Calculated properties

CuO (C2/c)
functional: r2SCAN+U
maximum local moment m_max: 0.64 Bohr magnetons
min(E_non-FM) − E_FM: -68.6 meV per magnetic atom
experimental value: CuO (phase not stated): ordered moment 0.68 μB (for Cu, very low temperature)

MnSc2HfSe6 (No. 141)
functional: r2SCAN+rVV10
maximum local moment m_max: 4.22 Bohr magnetons
saturation magnetic polarisation J_s: 0.00 T
min(E_non-FM) − E_FM: -6 meV per magnetic atom

HgReO3 (No. 11)
functional: r2SCAN+rVV10
remark: the magnetic order is undecided
maximum local moment m_max: 0.15 Bohr magnetons
saturation magnetic polarisation J_s: 0.06 T
modulus of the electron spin polarization P(E_F): 47 %

Nb3MnC (No. 63)
functional: r2SCAN
maximum local moment m_max: 2.85 Bohr magnetons
saturation magnetic polarisation J_s: 0.00 T
modulus of the electron spin polarization P(E_F): 0.00 %
min(E_non-FM) − E_FM: -146 meV per magnetic atom

V8Cr4CoNi3 (No. 65)
functional: r2SCAN
maximum local moment m_max: 2.27 Bohr magnetons
saturation magnetic polarisation J_s: 0.00 T
modulus of the electron spin polarization P(E_F): 0.00 %
min(E_non-FM) − E_FM: -233 meV per magnetic atom

Ba2Sr4ReTc5O18 (No. 139)
functional: HSE06
maximum local moment m_max: 1.57 Bohr magnetons
saturation magnetic polarisation J_s: 0.00 T

K3FeO2 (No. 92)
functional: r2SCAN
maximum local moment m_max: 2.50 Bohr magnetons
saturation magnetic polarisation J_s: 0.00 T
min(E_non-FM) − E_FM: -6 meV per magnetic atom

SrCuScF6 (No. 2)
functional: r2SCAN
remark: the magnetic order is undecided
maximum local moment m_max: 0.75 Bohr magnetons
saturation magnetic polarisation J_s: 0.03 T
modulus of the electron spin polarization P(E_F): 2 %
min(E_non-FM) − E_FM: 0.0 meV per magnetic atom

Nb3MnZn2C (No. 227)
functional: PBEsol
maximum local moment m_max: 2.65 Bohr magnetons
saturation magnetic polarisation J_s: 0.27 T
modulus of the electron spin polarization P(E_F): 24 %
min(E_non-FM) − E_FM: 41 meV per magnetic atom

Mg3Ni2Mn3O8 (No. 21)
functional: r2SCAN+U
remark: the magnetic order is undecided
maximum local moment m_max: 4.23 Bohr magnetons
saturation magnetic polarisation J_s: 0.00 T
min(E_non-FM) − E_FM: -61 meV per magnetic atom

ferrous molybdate (No. 13)
functional: r2SCAN+U
maximum local moment m_max: 3.42 Bohr magnetons
saturation magnetic polarisation J_s: 0.00 T

CuCoF3 (No. 11)
functional: r2SCAN+U
remark: the magnetic order is undecided
maximum local moment m_max: 2.63 Bohr magnetons
saturation magnetic polarisation J_s: 0.57 T
min(E_non-FM) − E_FM: 0.0 meV per magnetic atom

NiWSiO6 (No. 149)
functional: r2SCAN+U
maximum local moment m_max: 1.64 Bohr magnetons
saturation magnetic polarisation J_s: 0.00 T
min(E_non-FM) − E_FM: -5 meV per magnetic atom

Cr2GeO5 (P21/c)
functional: r2SCAN+U
maximum local moment m_max: 2.42 Bohr magnetons
min(E_non-FM) − E_FM: -27 meV per magnetic atom

Zn4SnO5 (No. 166)
functional: r2SCAN+rVV10
remark: the magnetic order is undecided
maximum local moment m_max: 0.23 Bohr magnetons
saturation magnetic polarisation J_s: 0.00 T
modulus of the electron spin polarization P(E_F): 0.00 %
min(E_non-FM) − E_FM: -1 meV per magnetic atom

FeCoIrPt (No. 123)
functional: r2SCAN
maximum local moment m_max: 3.30 Bohr magnetons
saturation magnetic polarisation J_s: 0.00 T
modulus of the electron spin polarization P(E_F): 0.00 %
min(E_non-FM) − E_FM: -71 meV per magnetic atom

Ac2FeAlO6 (No. 125)
functional: r2SCAN+U
maximum local moment m_max: 3.90 Bohr magnetons
saturation magnetic polarisation J_s: 0.00 T
min(E_non-FM) − E_FM: -240 meV per magnetic atom

Ti5Te6 (C2/m)
functional: r2SCAN+rVV10
remark: the magnetic order is undecided
maximum local moment m_max: 1.19 Bohr magnetons
saturation magnetic polarisation J_s: 0.03 T
modulus of the electron spin polarization P(E_F): 24 %
min(E_non-FM) − E_FM: -29 meV per magnetic atom

NiMoO3 (No. 1)
functional: r2SCAN+U
maximum local moment m_max: 1.64 Bohr magnetons
saturation magnetic polarisation J_s: 0.00 T
min(E_non-FM) − E_FM: -32 meV per magnetic atom

Sc2Hf2Fe5Co3 (No. 187)
functional: r2SCAN
maximum local moment m_max: 2.67 Bohr magnetons
saturation magnetic polarisation J_s: 0.88 T
modulus of the electron spin polarization P(E_F): 50 %
min(E_non-FM) − E_FM: 89 meV per magnetic atom

YAu3O6 (No. 2)
functional: r2SCAN
remark: the magnetic order is undecided
maximum local moment m_max: 0.37 Bohr magnetons
saturation magnetic polarisation J_s: 0.04 T
modulus of the electron spin polarization P(E_F): 53 %
min(E_non-FM) − E_FM: 0.0 meV per magnetic atom

Ag3RuCl6 (No. 148)
functional: r2SCAN+rVV10
maximum local moment m_max: 0.72 Bohr magnetons
saturation magnetic polarisation J_s: 0.00 T
min(E_non-FM) − E_FM: -3 meV per magnetic atom

CaBiFeO4 (No. 26)
functional: r2SCAN+U
maximum local moment m_max: 3.89 Bohr magnetons
saturation magnetic polarisation J_s: 0.00 T
min(E_non-FM) − E_FM: -189 meV per magnetic atom

ReFe4 (No. 139)
functional: r2SCAN
maximum local moment m_max: 2.79 Bohr magnetons
saturation magnetic polarisation J_s: 1.88 T
modulus of the electron spin polarization P(E_F): 8 %
min(E_non-FM) − E_FM: 35 meV per magnetic atom